Simulation summary

rhombohedral ErOF by DFT-PBEsol => magnetic moment 1.00 μB per atom
ordered CrTeBr0.5I0.5 [Pmm2], free-standing 2D crystal, 1 layer thick by HISS => magnetic moment 1.00 μB per atom
RuCo3Ta2 [R-3m] by DFT-PBEsol (remark: doubtful) => magnetic moment 0.07 μB per atom
Sn2GaNiO6 [R3] by BLYP => magnetic moment 0.15 μB per atom
Al5Fe6Mn [Cmmm] by DFT-HSE06 => magnetic moment 1.42 μB per atom
MoLaO4 [C2/c] by DFT-PBEsol => magnetic moment 0.16 μB per atom
BaMo2F8 [Immm], (010) surface, 12.5 Å film by DFT-HSE06 (remark: not the ground state) => magnetic moment 0.55 μB per atom
MnCs2Cl6 [Fm-3m], (110) face, 10.7-Å-thick slab by DFT-r2SCAN => magnetic moment 0.33 μB per atom
VTiO4 [C2/m], (001) face, 18.5-Å-thick slab by MVS => magnetic moment 0.17 μB per atom
Pd8Fe2Sb [C2/m], (110) face, 7.6-Å-thick slab by DFT-PBEsol => magnetic moment 0.70 μB per atom
UAsS [P4/nmm], (100) face, 9.5-Å-thick slab by DFT-PBEsol => magnetic moment 0.76 μB per atom
MnFeAl2, (110) film, about 8 Å thick by BEEF-vdW => magnetic moment 0.93 μB per atom
CmPd3 [Pm-3m] by DFT (LDA) (remark: not the ground state) => magnetic moment 1.73 μB per atom
CoIr2Ru [I4/mmm] by vdW-DF2 (remark: doubtful: the cells may be in different spin or electronic states, so their differences needn't come from the stated change) => magnetic moment 0.00 μB per atom
Al4GaFe7 [P-3m1], (10-10) face, 3.5-Å-thick slab by mBEEF => magnetic moment 1.47 μB per atom
sigma-Ni2P2O7, (010) face, 4.9-Å-thick slab by DFT-PBEsol (remark: not the ground state) => magnetic moment 0.36 μB per atom
CaFe2SiP, (100) film, about 8 Å thick by DFT-HSE06 => magnetic moment 1.00 μB per atom
L21 InCu2Ho, (110) face, 4.6-Å-thick slab by DFT-r2SCAN => magnetic moment 0.97 μB per atom
Heusler InAg2Ce by DFT-PBEsol => magnetic moment 0.13 μB per atom
Ga4Mn3 [R-3m], (0001) face, 13.0-Å-thick slab by DFT-PBEsol => magnetic moment 1.04 μB per atom
VMoSe2Te2 [Pm], free-standing 2D crystal, 2 layers thick by r²SCAN+rVV10 => magnetic moment 0.14 μB per atom
CoLaPO [P4/nmm], (100) face, 5.8-Å-thick slab by DFT-PBEsol => magnetic moment 0.00 μB per atom
Pt2MnSc [I4/mmm], (100) face, 6.1-Å-thick slab by DFT-r2SCAN => magnetic moment 1.11 μB per atom
W2MoVO8, (010) film, about 10 Å thick (on the ordered crystal's own axes), with Se for the outermost O by DFT-r2SCAN (remark: doubtful) => magnetic moment 0.02 μB per atom
TiCrSiN [R3m], (11-20) face, 8.7-Å-thick slab by DFT-r2SCAN => magnetic moment 0.71 μB per atom
ZrCo2As2 [P4/nmm], (100) surface, 5.9 Å film by DFT-PBEsol => magnetic moment 0.10 μB per atom
Nd2CN2O2 [P-3m1] by DFT-r2SCAN => magnetic moment 0.86 μB per atom
MnCuCs2Cl6 [I4/mmm] by PBEsol+SOC => magnetic moment 0.40 μB per atom
CoRhP [P4/nmm], (101) face, 9.0-Å-thick slab by DFT (LDA) => magnetic moment 0.11 μB per atom
Tl2ReCl2Br4 [C2/m], (110) surface, 11.5 Å film by SCAN+rVV10 (remark: not the ground state) => magnetic moment 0.33 μB per atom
L12 Pd3Mn [Pm-3m], (111) face, 11.1-Å-thick slab by DFT-HSE06 => magnetic moment 1.33 μB per atom
CuPt2Co [R3m] by AM05 => magnetic moment 0.56 μB per atom